Relaxed structures from a DFT study of B on Al's site at the Al core of the 30° Shockley partial in AlAs (F-43m)

They can include metastable forms and reference structures, such as a clean host or a free molecule. Learned potentials proposed many of the starting structures, and made any amorphous part.

The defect in the dipole's cell (Al287As288B, charge +1, net moment 1 μB), relaxed in r2SCAN:
576
Lattice="21.4726 -19.6914 0.9582 20.3661 19.6914 -0.876 0 0 16.0645" pbc="T T T"
As 12.513 9.421 -0.379
Al 14.848 10.237 -0.26
Al 28.772 10.227 -0.315
As 17.217 6.144 -0.207
As 24.184 6.132 -0.176
Al 19.542 6.953 -0.174
Al 26.492 6.951 -0.228
As 19.513 9.411 -0.189
As 26.465 9.404 -0.235
Al 21.834 10.224 -0.183
As 14.874 12.704 -0.238
Al 17.209 13.514 -0.16
Al 24.149 13.497 -0.178
Al 24.251 3.677 -0.116
As 21.835 12.683 -0.148
As 17.27 15.976 -0.076
As 24.17 15.956 -0.102
Al 15.242 0.416 0.038
Al 22.076 0.4 0.031
Al 19.604 16.807 -0.049
As 12.996 -0.462 0.126
Al 26.921 -2.859 0.235
Al 13.018 -2.926 0.28
As 29.341 -6.947 0.383
As 31.67 -3.591 0.375
Al 10.746 -6.312 0.465
Al 31.665 -6.082 0.477
As 10.781 -3.901 0.47
As 8.405 -7.023 0.592
Al 6.103 -2.906 0.71
As 6.146 -0.432 0.85
Al 33.982 -2.745 0.851
Al 3.906 0.443 0.955
As 41.249 -0.419 1.052
Al 38.946 0.416 1.109
As 4.235 2.886 1.206
As 33.961 -0.264 1.345
Al 6.596 3.686 1.272
As 6.654 6.148 1.373
Al 34.497 3.686 1.509
As 34.56 6.147 1.522
Al 9 6.936 1.553
Al 11.347 10.267 1.606
As 11.44 2.818 1.664
As 32.225 2.754 1.719
As 13.706 6.141 1.707
Al 29.956 6.995 1.652
As 29.943 9.44 1.672
As 9.596 -0.617 1.756
Al 13.764 3.68 1.783
Al 27.71 3.693 1.837
As 20.707 6.134 1.843
As 27.66 6.149 1.771
Al 23.023 6.949 1.834
Al 16.038 6.959 1.787
As 16.02 9.421 1.761
As 22.992 9.406 1.822
Al 18.349 10.232 1.816
Al 25.307 10.219 1.783
As 25.299 12.674 1.814
As 18.459 2.862 1.892
As 25.415 2.859 1.895
Al 20.776 3.678 1.904
As 18.363 12.694 1.85
Al 20.687 13.511 1.869
Al 23.057 16.804 1.933
As 23.267 -0.422 2.041
As 30.36 -0.262 1.987
Al 25.571 0.405 2.01
As 20.736 15.972 1.953
As 16.311 -0.415 2.102
Al 11.787 0.403 2.053
Al 18.616 0.409 2.056
As 18.756 -16.816 2.204
Al 21.074 -15.983 2.166
As 21.145 -13.522 2.246
As 21.085 -3.693 2.181
Al 16.442 -2.873 2.21
Al 23.402 -2.876 2.185
Al 16.508 -12.715 2.312
Al 23.47 -12.7 2.254
As 16.523 -10.255 2.333
As 23.5 -10.236 2.282
Al 18.839 -9.43 2.286
Al 25.829 -9.415 2.325
As 18.823 -6.971 2.268
As 25.835 -6.946 2.297
Al 21.141 -6.151 2.25
As 14.143 -3.709 2.308
As 28.15 -3.629 2.276
Al 30.478 -2.739 2.325
B 32.214 0.705 2.327
Al 14.184 -6.168 2.35
Al 28.166 -6.108 2.366
Al 9.565 -3.019 2.396
As 30.497 -10.275 2.467
Al 11.896 -9.456 2.464
As 11.883 -7.008 2.496
As 32.842 -6.942 2.508
Al 7.243 -6.213 2.613
Al 35.181 -6.142 2.711
As 7.255 -3.761 2.668
Al 7.497 0.413 2.736
As 35.234 -3.673 2.787
Al 37.592 -2.882 2.897
As 2.827 -0.422 2.969
Al 0.533 0.421 3.023
As 37.796 -0.427 3.092
Al 35.503 0.391 3.196
As 7.817 2.823 3.265
As 35.686 2.86 3.456
Al 33.433 6.996 3.539
Al 10.188 3.591 3.605
As 10.181 6.077 3.59
As 31.11 6.238 3.648
As 12.512 9.42 3.638
Al 31.128 3.81 3.661
Al 12.511 6.942 3.692
Al 28.784 10.233 3.699
As 14.943 2.857 3.831
As 28.867 2.88 3.835
As 17.21 6.136 3.81
As 24.192 6.136 3.84
Al 19.536 6.952 3.843
Al 26.5 6.962 3.785
As 19.513 9.412 3.827
As 26.472 9.416 3.781
Al 14.845 10.242 3.756
Al 21.835 10.228 3.833
As 14.864 12.712 3.776
Al 24.163 13.51 3.838
As 21.949 2.858 3.922
Al 17.275 3.677 3.881
Al 24.254 3.68 3.898
As 21.845 12.69 3.867
Al 17.2 13.515 3.86
As 24.215 15.975 3.912
As 26.72 -0.416 4.038
Al 22.109 0.405 4.041
Al 29.012 0.411 3.964
As 17.253 15.976 3.951
Al 19.586 16.805 3.973
As 19.808 -0.417 4.057
Al 15.087 0.408 4.076
As 22.218 -16.81 4.168
Al 17.614 -15.984 4.229
Al 24.55 -15.982 4.178
As 17.613 -3.696 4.213
As 24.589 -3.69 4.212
Al 19.92 -2.873 4.18
Al 26.91 -2.862 4.247
As 12.749 -0.43 4.19
As 17.672 -13.525 4.301
As 24.627 -13.521 4.265
Al 19.987 -12.7 4.261
Al 26.961 -12.706 4.329
As 20.005 -10.24 4.29
As 26.998 -10.238 4.345
Al 22.327 -9.422 4.286
As 15.358 -6.977 4.342
As 22.315 -6.963 4.266
Al 17.666 -6.153 4.278
Al 24.64 -6.148 4.29
Al 12.959 -2.885 4.301
As 13.071 -10.256 4.44
Al 15.377 -9.431 4.351
Al 29.332 -9.42 4.449
As 29.351 -6.94 4.395
As 31.726 -3.59 4.377
Al 10.691 -6.153 4.488
Al 31.679 -6.08 4.483
As 10.647 -3.661 4.501
As 8.399 -7.004 4.608
Al 32.323 0.673 4.572
Al 6.173 -2.902 4.721
Al 34.094 -2.851 4.812
As 6.428 -0.435 4.816
Al 4.085 0.412 4.94
As 41.197 -0.422 5.087
Al 38.902 0.417 5.149
As 34.388 -0.437 5.207
As 4.263 2.87 5.212
Al 6.612 3.676 5.271
As 6.662 6.141 5.376
Al 34.56 3.764 5.458
As 34.595 6.207 5.528
As 32.292 2.934 5.595
Al 9.003 6.936 5.561
Al 11.346 10.268 5.622
As 11.395 2.788 5.705
As 13.694 6.122 5.727
Al 29.958 6.994 5.683
As 29.944 9.439 5.695
Al 13.74 3.655 5.809
Al 27.703 3.7 5.825
As 27.659 6.154 5.788
Al 16.029 6.949 5.803
Al 23.024 6.949 5.847
As 16.016 9.413 5.775
As 22.991 9.405 5.838
Al 18.346 10.227 5.832
Al 25.305 10.216 5.799
As 25.293 12.67 5.835
As 30.367 -0.33 5.911
As 18.463 2.863 5.905
As 25.412 2.86 5.913
Al 20.779 3.679 5.918
As 20.708 6.135 5.857
As 18.363 12.689 5.863
Al 20.688 13.51 5.882
Al 23.062 16.808 5.935
Al 18.628 0.41 6.038
Al 25.567 0.407 6.041
As 20.741 15.972 5.961
As 16.33 -0.421 6.054
As 23.264 -0.42 6.071
As 18.747 -16.815 6.224
Al 21.066 -15.982 6.187
As 21.087 -3.689 6.203
Al 16.443 -2.877 6.208
Al 23.404 -2.874 6.202
As 21.14 -13.522 6.262
Al 16.537 -12.683 6.323
Al 23.464 -12.697 6.272
As 23.496 -10.236 6.297
Al 18.851 -9.417 6.304
Al 25.825 -9.42 6.343
As 18.828 -6.96 6.29
As 25.828 -6.955 6.311
Al 14.188 -6.173 6.349
Al 21.145 -6.146 6.269
As 14.144 -3.716 6.285
As 28.141 -3.659 6.28
Al 30.464 -2.77 6.292
Al 11.657 0.389 6.273
As 16.537 -10.23 6.353
Al 11.897 -9.459 6.447
As 11.886 -7.013 6.442
Al 28.159 -6.127 6.379
As 30.497 -10.275 6.479
As 32.838 -6.942 6.527
Al 7.238 -6.224 6.64
Al 9.537 -3.015 6.634
Al 35.18 -6.158 6.745
As 7.232 -3.777 6.722
As 35.231 -3.693 6.843
Al 37.578 -2.875 6.929
As 2.86 -0.415 6.918
Al 0.561 0.421 6.996
Al 7.362 0.436 6.961
As 37.739 -0.412 7.155
Al 35.446 0.464 7.24
As 9.537 -0.608 7.256
As 7.776 2.857 7.303
As 35.657 2.909 7.459
Al 33.433 7.006 7.55
Al 10.163 3.609 7.635
Al 31.137 3.715 7.619
As 10.171 6.088 7.608
As 31.132 6.172 7.66
Al 12.506 6.943 7.709
As 12.511 9.42 7.653
Al 28.774 10.225 7.715
As 14.967 2.86 7.844
As 28.864 2.884 7.829
As 17.215 6.146 7.826
Al 26.495 6.952 7.802
As 19.511 9.413 7.845
As 26.466 9.405 7.798
Al 14.848 10.231 7.775
As 14.874 12.697 7.798
Al 29.096 0.446 7.882
As 21.944 2.856 7.939
Al 17.286 3.69 7.894
Al 24.251 3.678 7.913
As 24.186 6.133 7.857
Al 19.541 6.955 7.86
Al 21.833 10.225 7.851
As 21.832 12.685 7.886
Al 17.208 13.511 7.875
Al 24.147 13.499 7.856
As 24.167 15.958 7.933
As 26.788 -0.409 8.039
As 17.27 15.974 7.963
Al 19.604 16.807 7.988
As 19.77 -0.415 8.078
Al 15.242 0.417 8.071
Al 22.08 0.401 8.059
As 22.227 -16.811 8.178
Al 17.61 -15.98 8.247
Al 24.56 -15.985 8.184
As 17.596 -3.689 8.231
As 24.597 -3.687 8.226
Al 19.907 -2.87 8.196
Al 26.921 -2.864 8.25
As 12.996 -0.462 8.159
As 17.674 -13.52 8.318
As 24.629 -13.525 8.273
Al 19.99 -12.7 8.28
Al 26.965 -12.719 8.339
As 20.009 -10.24 8.307
Al 22.33 -9.422 8.304
As 22.319 -6.962 8.282
Al 17.656 -6.147 8.295
Al 24.643 -6.147 8.304
Al 13.018 -2.926 8.312
As 26.997 -10.25 8.359
Al 15.369 -9.423 8.368
As 15.343 -6.967 8.361
As 29.343 -6.951 8.412
As 31.687 -3.591 8.39
As 13.053 -10.233 8.458
Al 29.33 -9.43 8.465
Al 10.747 -6.312 8.497
Al 31.669 -6.085 8.501
As 10.781 -3.9 8.502
As 8.406 -7.024 8.624
Al 6.102 -2.907 8.745
Al 34.043 -2.853 8.844
As 6.142 -0.432 8.885
Al 3.9 0.441 8.992
As 41.259 -0.42 9.091
Al 38.961 0.416 9.148
As 34.262 -0.398 9.233
As 4.231 2.884 9.24
Al 6.593 3.685 9.305
As 6.651 6.146 9.405
Al 34.572 3.768 9.503
As 34.592 6.209 9.543
Al 8.998 6.933 9.585
Al 11.344 10.263 9.638
As 11.439 2.818 9.696
As 32.254 3.037 9.679
As 13.705 6.141 9.74
Al 29.962 6.99 9.677
As 29.946 9.436 9.704
As 9.595 -0.618 9.789
Al 13.763 3.681 9.815
As 27.666 6.144 9.8
Al 16.036 6.96 9.822
As 16.018 9.423 9.799
Al 25.308 10.218 9.816
As 25.3 12.674 9.846
As 18.459 2.862 9.924
As 25.42 2.857 9.923
Al 20.777 3.677 9.937
Al 27.715 3.688 9.851
As 20.708 6.134 9.875
Al 23.025 6.948 9.866
As 22.994 9.405 9.854
Al 18.347 10.233 9.851
As 18.359 12.695 9.887
Al 20.684 13.512 9.904
As 30.119 -0.422 10.005
Al 25.578 0.404 10.029
As 20.732 15.973 9.992
Al 23.054 16.804 9.969
As 16.314 -0.414 10.134
As 23.273 -0.421 10.068
Al 11.786 0.403 10.086
Al 18.62 0.41 10.088
Al 32.264 0.668 10.13
As 18.754 -16.815 10.236
Al 21.074 -15.985 10.2
As 21.087 -3.689 10.212
Al 16.444 -2.872 10.242
Al 23.404 -2.875 10.213
As 21.143 -13.526 10.279
Al 16.537 -12.683 10.339
Al 23.468 -12.707 10.287
As 23.493 -10.245 10.314
Al 18.851 -9.418 10.317
As 18.828 -6.961 10.3
As 25.816 -6.968 10.328
Al 21.145 -6.146 10.281
As 14.144 -3.708 10.34
As 28.108 -3.685 10.302
Al 30.436 -2.854 10.346
As 16.536 -10.231 10.364
Al 25.821 -9.431 10.357
Al 14.185 -6.167 10.383
Al 28.144 -6.15 10.396
Al 9.566 -3.02 10.429
As 30.494 -10.279 10.499
Al 11.898 -9.455 10.496
As 11.884 -7.007 10.529
As 32.837 -6.947 10.541
Al 7.246 -6.218 10.647
As 7.257 -3.765 10.701
Al 35.181 -6.166 10.757
As 35.234 -3.701 10.843
Al 7.496 0.413 10.769
Al 37.59 -2.892 10.939
As 2.82 -0.421 11.009
As 37.813 -0.435 11.146
Al 0.523 0.419 11.07
Al 35.539 0.405 11.227
As 7.817 2.823 11.298
As 35.675 2.871 11.475
Al 10.187 3.591 11.638
As 10.18 6.077 11.623
Al 33.44 6.998 11.574
Al 31.108 3.834 11.704
As 31.109 6.255 11.695
Al 12.51 6.942 11.726
As 12.51 9.421 11.672
Al 28.79 10.221 11.736
As 17.21 6.136 11.843
Al 26.505 6.958 11.815
As 26.475 9.412 11.813
Al 14.843 10.243 11.797
As 14.859 12.715 11.829
As 14.944 2.856 11.863
As 28.866 2.874 11.86
Al 17.276 3.677 11.913
Al 24.258 3.676 11.928
As 24.196 6.133 11.871
Al 19.537 6.95 11.875
As 19.514 9.41 11.859
Al 21.836 10.227 11.865
As 21.846 12.689 11.899
Al 17.197 13.515 11.899
Al 24.164 13.509 11.87
As 24.217 15.974 11.944
Al 28.962 0.411 12.013
As 21.953 2.857 11.953
As 17.244 15.978 11.999
Al 19.579 16.805 12.013
As 19.814 -0.417 12.09
As 26.688 -0.428 12.082
Al 15.087 0.408 12.108
Al 22.117 0.403 12.074
As 22.212 -16.812 12.206
Al 24.547 -15.985 12.214
As 17.615 -3.695 12.246
As 24.579 -3.698 12.245
Al 19.922 -2.873 12.213
As 12.749 -0.431 12.222
Al 17.616 -15.985 12.263
As 17.672 -13.525 12.334
As 24.623 -13.525 12.299
Al 19.988 -12.702 12.295
As 20.004 -10.242 12.323
Al 22.325 -9.426 12.319
As 22.309 -6.966 12.299
Al 17.668 -6.151 12.311
Al 24.633 -6.156 12.322
Al 12.96 -2.886 12.333
Al 26.9 -2.878 12.278
Al 26.957 -12.711 12.362
As 26.993 -10.245 12.379
Al 15.38 -9.428 12.385
As 15.359 -6.975 12.375
As 29.341 -6.953 12.43
As 31.697 -3.609 12.418
As 13.073 -10.255 12.475
Al 29.328 -9.431 12.483
Al 10.693 -6.156 12.522
Al 31.67 -6.1 12.521
As 10.648 -3.664 12.534
As 8.402 -7.013 12.642
Al 6.175 -2.903 12.753
As 6.429 -0.436 12.848
Al 34.063 -2.875 12.852
Al 4.086 0.412 12.974
As 41.174 -0.42 13.137
Al 32.229 0.664 13.092
As 34.367 -0.437 13.231
Al 38.871 0.415 13.22
As 4.263 2.869 13.245
Al 6.612 3.676 13.304
As 6.662 6.141 13.41
Al 34.576 3.756 13.509
As 34.591 6.199 13.565
Al 9.003 6.936 13.595
As 11.396 2.788 13.737
As 32.268 3.007 13.675
Al 29.964 6.977 13.746
As 29.947 9.426 13.739
Al 11.345 10.269 13.657
Al 13.74 3.655 13.841
As 13.694 6.122 13.759
As 27.66 6.15 13.822
Al 16.029 6.947 13.836
As 16.017 9.411 13.809
Al 25.306 10.213 13.83
As 18.464 2.861 13.936
As 25.414 2.857 13.946
Al 20.78 3.677 13.95
Al 27.703 3.698 13.863
As 20.709 6.133 13.888
Al 23.025 6.947 13.878
As 22.992 9.403 13.868
Al 18.348 10.226 13.864
As 18.366 12.687 13.896
As 25.295 12.667 13.866
Al 20.69 13.508 13.914
As 30.229 -0.383 14.007
As 20.743 15.97 13.993
Al 23.063 16.808 13.967
As 16.331 -0.422 14.086
As 23.265 -0.421 14.112
Al 18.63 0.408 14.069
Al 25.568 0.404 14.097
Al 21.058 -15.986 14.224
As 21.086 -3.691 14.237
Al 16.443 -2.879 14.241
Al 23.403 -2.876 14.239
As 18.732 -16.817 14.267
As 21.134 -13.526 14.299
Al 23.459 -12.701 14.306
As 23.491 -10.24 14.331
Al 18.849 -9.42 14.338
As 18.826 -6.963 14.323
As 25.819 -6.962 14.345
Al 21.144 -6.148 14.303
As 14.144 -3.718 14.318
As 28.116 -3.674 14.318
Al 11.658 0.388 14.304
Al 16.534 -12.687 14.358
As 16.534 -10.234 14.387
Al 25.82 -9.426 14.376
Al 14.188 -6.176 14.384
Al 28.148 -6.141 14.413
Al 30.442 -2.826 14.355
As 30.496 -10.275 14.515
Al 11.897 -9.465 14.485
As 11.886 -7.018 14.477
As 32.834 -6.94 14.566
Al 7.239 -6.226 14.671
Al 9.538 -3.016 14.666
Al 35.167 -6.129 14.791
As 7.233 -3.778 14.753
As 35.192 -3.65 14.912
As 2.86 -0.416 14.95
Al 37.554 -2.867 14.972
Al 0.561 0.42 15.031
Al 7.365 0.437 14.991
As 37.646 -0.402 15.218
As 9.539 -0.609 15.287
As 7.779 2.858 15.335
Al 35.312 0.457 15.392
As 35.633 2.897 15.52
As 10.173 6.089 15.641
Al 33.427 6.987 15.599
Al 10.165 3.609 15.668
As 31.135 6.132 15.728
Al 12.507 6.944 15.741
Al 31.141 3.661 15.775
As 14.967 2.859 15.876
As 28.845 2.889 15.873
Al 17.287 3.688 15.925
Al 29.099 0.46 16.034
As 21.944 2.855 15.972
As 19.767 -0.417 16.112
As 26.794 -0.408 16.102
As 22.227 -16.812 16.21
Al 24.56 -15.984 16.216
Al 19.905 -2.873 16.23
Al 17.592 -15.989 16.293
As 24.629 -13.524 16.305
Al 19.981 -12.704 16.316
As 20.005 -10.244 16.341
Al 22.327 -9.423 16.338
As 22.318 -6.963 16.316
Al 17.653 -6.151 16.329
Al 24.643 -6.146 16.341
As 17.594 -3.692 16.264
As 24.597 -3.686 16.263
As 17.662 -13.529 16.355
Al 26.965 -12.717 16.372
As 26.997 -10.248 16.393
Al 15.364 -9.432 16.404
As 15.34 -6.974 16.395
As 13.05 -10.249 16.494
Al 29.329 -9.427 16.5
